DFT results

## LaSeBr [P21/c]
an optimally tuned hybrid (PBE-based, with a spin-orbit correction) results
computed excess of the least direct gap over the band gap, by the optimally tuned hybrid: 0.03 eV

## trigonal Li2ZrF6
DD-r²SCANH with spin-orbit coupling results
excess of the least direct gap over the band gap by DD-r2SCANH: 0.11 eV

## Mo [Im-3m]
GGA-PBE results
computed band gap: 0.00 eV
experiment: band gap 0 eV (a metal, no gap)

## gallium aluminum arsenide Ga3Al2As5 [Cm, no. 8]
r²SCAN results
formation energy: -0.52 eV per atom

## Sr3Sc2Si3O12 [Ia-3d, no. 230], compare: mixture
LDA against the same mixture results
energy in LDA above the mixture of its competing phases: -19 meV per atom

## Ta2VNi3 [P63/mmc]
r²SCAN results
largest atomic moment: 0.28 μB
magnetisation: 0.15 T
size of the spin polarisation at Fermi level: 27 %
lead of parallel spins over the best other order: 5 meV per magnetic atom

## SiHF3 [C2/m]
r²SCAN+D4 results
computed band gap: 8.68 eV

## intermetallic KSnBi [P6_3mc, no. 186]
r²SCAN+rVV10 results
net magnetic moment: 0.00 μB per atom

## AgFeBr4 [P-42c]
r²SCAN+U results
largest atomic moment: 3.89 μB
magnetisation: 0.00 T
lead of parallel spins over the best other order: -7 meV per magnetic atom

## europium rhodium antimonide EuRhSb [Pnma, no. 62]
r²SCAN results
net magnetic moment: 0.00 μB per atom

## Cu2MnSiSe4 [Pc]
r²SCAN+rVV10 results
computed band gap: 1.40 eV

## intermetallic TiVBe4 [P-3m1, no. 164]
r²SCAN results
shear modulus: 130 GPa
Young's modulus: 296 GPa